Calculations on restructured amorphous InGaZnO4 bearing OH groups, of which 0.9 per nm² have been replaced with bromine (1.16 nm² cell) with r²SCAN+rVV10 (remark: from a provisional projection; one patch of a glass that a learned potential made) yield a mean ICOHP of the intact back bonds to O before the modification (surface In bonded to 1 Br of the added atoms) of -3.20 eV and a mean ICOHP of the intact back bonds to O after the modification (surface In bonded to 1 Br of the added atoms) of -3.13 eV.
Calculations on hydroxylated m-HfO2(-111) (2.3 terminal and 2.3 bridging OH nm⁻²) after exchange of 4.6 OH nm⁻² for Br (1.31 nm² cell) with r²SCAN+rVV10 (remark: from a provisional projection) yield a mean ICOHP of the intact back bonds to O before the modification (surface Hf bonded to 1 Br of the added atoms) of -4.22 eV and a mean ICOHP of the intact back bonds to O after the modification (surface Hf bonded to 1 Br of the added atoms) of -4.42 eV.